Calculated properties

Crystal; Symmetry; System; Method; Result
AlGaInO6Sc; #146; (0001) plane strained biaxially by -1.5%; GGA-PBE; strain normal to the (0001) plane 1.160 %
ordered NbWS0.5Se3.5; #156; P = 8 GPa; DFT-LDA; density of states within about 0.4 eV of the Fermi level 0.386 states/eV per atom